First-principles data

## cubic antiperovskite Sr$_3$BiN
r2SCAN+rVV10 results
field gradient Vzz (Sr): -20.1 ×10²¹ V/m²
field gradient's asymmetry (Sr): 0.00
quadrupole coupling size (Sr): 148 MHz
highest NQR line (Sr): 24.6 MHz
field gradient Vzz (Bi): 0.00 ×10²¹ V/m²
field gradient Vzz (N): 0.00 ×10²¹ V/m²

## Cs$_2$CuI$_2$Br$_4$ (#139)
r2SCAN+rVV10 results
field gradient Vzz (Br): 28.5 ×10²¹ V/m²
field gradient's asymmetry (Br): 0.24
quadrupole coupling size (Br): 213 MHz
highest NQR line (Br): 107 MHz